[PET-OMAD-S (machine-learned potential)] Cu₂LaMg (P6₃/mmc) (remark: without LO-TO splitting): highest phonon wavenumber at q = 0 (without LO–TO splitting) = 231 1/cm